With r2SCAN+D3(BJ), we obtain for In2SeS (space group Pm, monoclinic) a formation energy per atom of -0.70 eV/atom. With SCAN, we obtain for intermetallic PtTi2 (space group Immm, orthorhombic) (remark: doubtful: it includes the strain energy of another functional's geometry) a formation energy per atom of -0.44 eV/atom. With r²SCAN, we obtain for Al2NAs (space group P3m1, trigonal) (remark: doubtful: it includes the strain energy of another functional's geometry) a formation energy per atom of -0.46 eV/atom. Calculations on Li3AlGa2S3Se3 (space group Cm) with r²SCAN (remark: doubtful: it includes the strain energy of another functional's geometry) yield a formation energy per atom of -1.05 eV/atom. Calculations on intermetallic Pd3In2CuSn2 (space group Pmm2, orthorhombic) with PBEsol yield a formation energy per atom of -0.23 eV/atom. Calculations on Cu2Ga2S3Se (space group C2, monoclinic) with PBE (remark: doubtful: it includes the strain energy of another functional's geometry) yield a formation energy per atom of -0.55 eV/atom. Calculations on Ca2WMoO8 (space group C2) with r²SCAN (remark: doubtful: it includes the strain energy of another functional's geometry) yield a formation energy per atom of -2.75 eV/atom. Calculations on LiLaSnP2 (space group Pmmm) with PBE yield a formation energy per atom of -0.75 eV/atom.